- [WO$_2$(HPO$_4$)(OH)$_2$(H$_2$O)]²⁻(aq), distorted octahedral, singlet, ligand bound by 1 phosphoryl O, protonated at phosphoryl O; ligand, in any protonation state: phosphate: B3LYP-D4/C-PCM with no outer waters bond length from W to the ligand's phosphoryl O 2.115 Å, shortest bond length from W to oxo 1.744 Å, longest bond length from W to oxo 1.749 Å, minimum W–OH bond distance 1.964 Å, maximum W–OH bond distance 1.992 Å, W–OH₂ distance 2.392 Å